First-principles data

CuNb (Pm-3m) by LDA (VWN) => DOS near EF (about ±0.2 eV) 0.676 states/eV per atom, Fermi-surface average of vF 4.206 10⁵ m/s
paramontroseite VO₂, (010) plane strained biaxially by -2.4% by DFT-r2SCAN => longest O–neighbour distance in the first coordination sphere 2.070 angstrom, strain perpendicular to the (010) plane 0.564 %
Cu2ZnCdGa2S6 (P1) by evGW0@PBEsol => calculated energy gap 1.30 eV
YMnPdP₂ (I-4m2), constrained to the YMnNiP₂ lattice by DFT-HSE06 => calculated energy gap 0.00 eV